Calculated properties

[hybrid DFT (HSE06)] orthorhombic Nb2BC (Amm2) (remark: without LO-TO splitting): highest phonon wavenumber at q = 0 (without LO–TO splitting) = 623 cm-1
[DFT (r2SCAN)] CuInSn (P42/mmc), on the lattice of AuInSn: room-temperature resistivity = 13 μΩ-cm
[DFT-LDA] monoclinic Mg3Te2S (Cm) (remark: doubtful: it includes the strain energy of another functional's geometry): mixing energy relative to MgTe and MgS in the R-3m structure = 29.67 meV atom⁻¹
[hybrid DFT (HSE06)] tetragonal SrCoSi (P4/nmm): cell volume per atom = 23 Å^3/atom
[optPBE-vdW] tetragonal Al2PSb (P-4m2), +1% biaxial strain in the (110) plane: cell volume per atom = 26 Å^3/atom
[DFT (PBEsol)] trigonal Sc3HfSn2N2 (P3m1): bulk modulus = 127 GPa
[optB86b-vdW] TiMo5 (Cmmm): calculated band gap = 0.0 eV
[optPBE-vdW] monoclinic Ta2V2CN (Pm): cell volume per atom = 12 Å^3/atom